Q: What does rev-vdW-DF2 give for B₂AsN in P4̄m2 (+1.5% biaxial strain in the (001) plane, other dimensions held)?
A: The E(ε) − E(0) is 6.190 meV per atom and the mean in-plane normal stress in the tension-positive convention is 6.557 GPa.

Task: estimate the MACE-MPA-0 (machine-learned potential) result for KRb3Cl4F4 in Amm2 (+3.6% shear strain between [001] and [100]).
Answer: E(ε) − E(0) 0.138 meV per atom and shear component of the stress tensor 0.048 GPa

Q: What does Stillinger-Weber (force field) give for ZnSe (zinc selenide) (+1.5% uniaxial strain along [001])?
A: The E(ε) − E(0) is 0.962 meV per atom and the uniaxial stress (tension positive) is 0.911 GPa.

Task: estimate the PBEsol result for ordered AlAs₀.₈Sb₀.₂ in I4̄m2 (+0.5% uniaxial strain along [001]).
Answer: E(ε) − E(0) 0.117 meV per atom and uniaxial stress (tension positive) 0.330 GPa

Task: estimate the optPBE-vdW result for HfO2 in Pca21 (-0.5% uniaxial strain along [100]).
Answer: E(ε) − E(0) 0.300 meV per atom and uniaxial stress (tension positive) -1.521 GPa

Task: estimate the LDA result for Ca₂AsPS₆ in R3 (+0.5% biaxial strain in the (0001) plane).
Answer: E(ε) − E(0) 0.345 meV per atom and mean in-plane normal stress in the tension-positive convention 0.479 GPa

Q: What does optB88-vdW give for β-gallium(III) selenide in Cc (+1.6% biaxial strain in the (001) plane)?
A: The E(ε) − E(0) is 2.750 meV per atom and the mean in-plane normal stress in the tension-positive convention is 1.149 GPa.

Q: What does PBEsol give for Cu₂Ga₂Se₃Te in C2 (+1.2% shear strain between [100] and [010])?
A: The E(ε) − E(0) is 0.410 meV per atom and the shear component of the stress tensor is 0.481 GPa.

Task: estimate the PET-OMat-S (machine-learned potential) result for B₂NP in P4̄m2 (+0.8% biaxial strain in the (001) plane).
Answer: E(ε) − E(0) 1.701 meV per atom and mean in-plane normal stress in the tension-positive convention 3.887 GPa

Task: estimate the PBEsol result for Sr₂HfS₄ in Pbam (+1% uniaxial strain along [010]).
Answer: E(ε) − E(0) 0.354 meV per atom and uniaxial stress (tension positive) 0.461 GPa

Task: estimate the SevenNet-l3i5 (machine-learned potential) result for ZrPd₂O₆ in P3̄1m (-1% uniaxial strain along [1-100]).
Answer: E(ε) − E(0) 0.688 meV per atom and uniaxial stress (tension positive) -1.843 GPa

Q: What does r2SCAN give for Mg2STe in P3m1 (-1% uniaxial strain along [0001])?
A: The E(ε) − E(0) is 0.482 meV per atom and the uniaxial stress (tension positive) is -0.547 GPa.

Task: estimate the r2SCAN result for BaSiP₂O₈ in C2/m (-1% uniaxial strain along [010]).
Answer: E(ε) − E(0) 1.014 meV per atom and uniaxial stress (tension positive) -2.596 GPa

Q: What does r2SCAN give for InAl₅As₃Sb₃ in P3m1 (-1.5% biaxial strain in the (11-20) plane)?
A: The E(ε) − E(0) is 4.940 meV per atom and the mean in-plane normal stress in the tension-positive convention is -1.973 GPa.

Q: What does PET-OMAD-S (machine-learned potential) give for CdCN2 in R-3m (+1.2% shear strain between [11-20] and [1-100])?
A: The E(ε) − E(0) is 0.171 meV per atom and the shear component of the stress tensor is 0.337 GPa.

Q: What does PET-OMat-S (machine-learned potential) give for ordered PbGe₀.₅Sn₀.₅ in P3m1 (-2.4% biaxial strain in the (0001) plane)?
A: The E(ε) − E(0) is 8.595 meV per atom and the mean in-plane normal stress in the tension-positive convention is -1.583 GPa.

Q: What does r2SCAN give for Hf2ZrS6 in Cm (-1% uniaxial strain along [100])?
A: The E(ε) − E(0) is 0.658 meV per atom and the uniaxial stress (tension positive) is -0.916 GPa.

Q: What does PBEsol give for ordered CdSe₀.₆Te₀.₄ in R3m (+1.5% uniaxial strain along [0001], other dimensions held)?
A: The E(ε) − E(0) is 1.599 meV per atom and the uniaxial stress (tension positive) is 1.111 GPa.

Task: estimate the GFN1-xTB (tight binding) result for CuPt-type In₀.₅Al₀.₅P (-1% uniaxial strain along [0001]).
Answer: E(ε) − E(0) 0.722 meV per atom and uniaxial stress (tension positive) -0.983 GPa

Q: What does r2SCAN+D3(BJ)-ATM give for ZnN₆ in P2₁/c (+1.5% uniaxial strain along [010], other dimensions held)?
A: The E(ε) − E(0) is 0.280 meV per atom and the uniaxial stress (tension positive) is 0.430 GPa.

Task: estimate the r2SCAN+D3(BJ) result for 1T-SnSe2 in P-3m1 (+4.5% uniaxial strain along [11-20], other dimensions held).
Answer: E(ε) − E(0) 16.39 meV per atom and uniaxial stress (tension positive) 4.168 GPa

Task: estimate the HSEsol+SOC result for BaAsF in Cmcm (-2% biaxial strain in the (001) plane).
Answer: E(ε) − E(0) 6.683 meV per atom and mean in-plane normal stress in the tension-positive convention -2.442 GPa

Q: What does r2SCAN give for Mg8SeSTe6 in Pm (+2% uniaxial strain along [010])?
A: The E(ε) − E(0) is 1.516 meV per atom and the uniaxial stress (tension positive) is 0.773 GPa.

Task: estimate the SOGGA11 result for rutile germania (+1.5% shear strain between [001] and [110]).
Answer: E(ε) − E(0) 0.962 meV per atom and shear component of the stress tensor 2.139 GPa